Simulation summary

With MEAM (force field), we obtain for PtCu [P4mm] (-3% uniaxial strain along [100]) an energy relative to the unstrained cell of 6.492 meV/atom and a uniaxial stress, positive in tension of -5.445 GPa.
Calculations on AsGa$_6$P$_5$ [Pmm2] (+0.8% biaxial strain in the (100) plane) with GFN1-xTB (tight binding) yield an energy relative to the unstrained cell of 1.220 meV/atom and a mean in-plane stress, positive in tension of 1.073 GPa.
With SevenNet-0 (machine-learned potential), we obtain for Zn3SeTe2 [P3m1] (+2% biaxial strain in the (0001) plane) an energy relative to the unstrained cell of 5.459 meV/atom and a mean in-plane stress, positive in tension of 1.540 GPa.
Calculations on a 2D sheet of BrGe$_2$P (+2% biaxial strain in its plane) with MACE-MPA-0 (machine-learned potential) yield an energy relative to the unstrained cell of 3.639 meV/atom and a mean in-plane stress, positive in tension of 1.248 N/m.
With MACE-MPA-0 (machine-learned potential), we obtain for Ge$_2$TiZr [Pmma] (+2% biaxial strain in the (001) plane) (remark: doubtful) an energy relative to the unstrained cell of 11.48 meV/atom and a mean in-plane stress, positive in tension of 4.826 GPa.
With PBEsol, we obtain for a sheet of TlGaS2 (-1% biaxial strain in its plane) an energy relative to the unstrained cell of 1.804 meV/atom and a mean in-plane stress, positive in tension of -0.872 N/m.
Calculations on a 2D sheet of molybdenum disulphide (MoS$_2$) (+0.5% uniaxial strain along a shortest lattice vector) with PBE yield an energy relative to the unstrained cell of 0.230 meV/atom and a uniaxial stress, positive in tension of 0.609 N/m.
Calculations on Cd3MnO4 [Pm-3m] (-3% uniaxial strain along [001]) with PET-OMat-S (machine-learned potential) yield an energy relative to the unstrained cell of 4.809 meV/atom and a uniaxial stress, positive in tension of -4.042 GPa.
Calculations on hafnium silicate (HfSiO$_4$) [Fmmm] (+2.4% biaxial strain in the (100) plane, other dimensions held) with MACE-MPA-0 (machine-learned potential) yield an energy relative to the unstrained cell of 17.38 meV/atom and a mean in-plane stress, positive in tension of 4.666 GPa.
Calculations on CoNiPt$_2$ [Pmmm] (+1.5% biaxial strain in the (100) plane) with EAM (force field) yield an energy relative to the unstrained cell of 5.073 meV/atom and a mean in-plane stress, positive in tension of 4.262 GPa.
Calculations on La$_2$NbO$_8$Ta [C2] (-2.25% biaxial strain in the (100) plane) with PET-OMat-S+D3(BJ) (machine-learned potential) yield an energy relative to the unstrained cell of 8.631 meV/atom and a mean in-plane stress, positive in tension of -4.746 GPa.
With bond-order (force field), we obtain for CdTe$_2$Zn [P$\bar{4}$m2] (+1.2% biaxial strain in the (001) plane) an energy relative to the unstrained cell of 1.572 meV/atom and a mean in-plane stress, positive in tension of 0.680 GPa.
With PBE+D3(BJ), we obtain for MoSe$_2$Te$_2$W [P$\bar{6}$m2] (+1% biaxial strain in the (0001) plane, other dimensions held) an energy relative to the unstrained cell of 2.509 meV/atom and a mean in-plane stress, positive in tension of 1.900 GPa.
Calculations on gamma-copper(I) bromide [F$\bar{4}$3m] (+1% biaxial strain in the (001) plane) with r²SCAN yield an energy relative to the unstrained cell of 0.405 meV/atom and a mean in-plane stress, positive in tension of 0.297 GPa.
Calculations on TaNb6C7 [R-3m] (+3% uniaxial strain along [11-20]) with PET-MAD-S 1.6 (machine-learned potential) yield an energy relative to the unstrained cell of 7.434 meV/atom and a uniaxial stress, positive in tension of 7.664 GPa.
With SevenNet-0 (machine-learned potential), we obtain for CoGe$_4$Ni$_2$Ru [Pm] (-1.2% uniaxial strain along [010]) (remark: doubtful: it relaxed to a cell whose proportions differ from the given one's by over 8%) an energy relative to the unstrained cell of 0.087 meV/atom and a uniaxial stress, positive in tension of -0.165 GPa.